## C<sub>15</sub>H<sub>18</sub>F<sub>2</sub>O<sub>4</sub> (#4)
r2SCAN+rVV10 results
electron m* (∥ a): 12 mₑ
m<sub>e</sub>* along b: 16 mₑ

## RbSnSe2S (P-1)
r2SCAN+rVV10 results
effective electron mass at 19° to the ab-plane normal: 0.28 mₑ
conduction-band effective mass 11° off the ac-plane normal: 0.98 mₑ
effective electron mass at 12° to the a direction: 1.2 mₑ

## zircosulfate (Zr(SO<sub>4</sub>)<sub>2</sub>·4H<sub>2</sub>O)
r2SCAN+rVV10 results
electron m* (∥ a): 4.3 mₑ
m<sub>e</sub>* along b: 5.0 mₑ

## AgSbH<sub>2</sub>F<sub>8</sub> (#2)
r2SCAN+rVV10 results
electron effective mass at 13° from [011]: 0.59 mₑ
electron effective mass at 13° from [110]: 0.70 mₑ
electron effective mass at 22° from [1−10]: 0.72 mₑ

## C<sub>15</sub>H<sub>22</sub>O<sub>2</sub> (#5)
r2SCAN+rVV10 results
m<sub>e</sub>* at 3° from the (100) plane normal: 5.4 mₑ
m<sub>e</sub>* along b: 14 mₑ
electron effective mass at 3° from the c axis: 28 mₑ

## KMnCl<sub>3</sub>·2H<sub>2</sub>O (#2)
r2SCAN+U results
m<sub>e</sub>* at 20° from the (100) plane normal: 0.40 mₑ
electron effective mass at 20° from the c axis: 0.42 mₑ
conduction-band effective mass 18° off the ac-plane normal: 0.46 mₑ

## NiIBr (#186)
r2SCAN+U+rVV10 results
electron mass m* in the basal (ab) plane: 2.7 mₑ

## InScBa<sub>2</sub>Se<sub>5</sub> (#36)
r2SCAN+rVV10 results
electron m* (∥ a): 0.24 mₑ
electron effective mass along [001]: 0.42 mₑ
m<sub>e</sub>* along b: 1.7 mₑ

## K2Au2NpSe4 (C2/m)
r2SCAN+rVV10 results
m<sub>e</sub>* at 9° from the (100) plane normal: 3.7 mₑ
m<sub>e</sub>* along b: 6.4 mₑ
electron effective mass at 9° from the c axis: 11 mₑ

## InAlTe2 (I-42d)
r2SCAN+rVV10 results
electron mass m* in the basal (ab) plane: 0.33 mₑ
electron effective mass along [001]: 0.48 mₑ

## Mg6NiCoO8 (P4/mmm)
r2SCAN+U results
electron mass m* in the basal (ab) plane: 34 mₑ

## C<sub>3</sub>H<sub>7</sub>N<sub>3</sub>O<sub>5</sub> (#15)
r2SCAN+rVV10 results
m<sub>e</sub>* along b: 2.0 mₑ
electron effective mass at 8° from the c axis: 7.5 mₑ
m<sub>e</sub>* at 8° from the (100) plane normal: 31 mₑ

## Ca<sub>4</sub>RaTe<sub>5</sub> (#12)
r2SCAN+rVV10 results
effective electron mass m*<sub>e</sub> (∥ [10−1]): 0.35 mₑ
m<sub>e</sub>* along b: 0.36 mₑ
electron effective mass at 21° from [101]: 0.45 mₑ

## Co<sub>2</sub>As<sub>2</sub>O<sub>7</sub> (#8)
r2SCAN+U results
electron effective mass at 14° from [10−1]: 0.36 mₑ
m<sub>e</sub>* along b: 0.41 mₑ
electron effective mass at 4° from [101]: 0.42 mₑ

## CaGeIrO<sub>6</sub> (#163)
DFT (r2SCAN) results
electron mass m* in the basal (ab) plane: 1.5 mₑ
electron effective mass along [001]: 6.8 mₑ

## PdK<sub>2</sub>O<sub>2</sub> (#71)
DFT (r2SCAN) results
m<sub>e</sub>* along b: 1.7 mₑ
electron m* (∥ a): 3.6 mₑ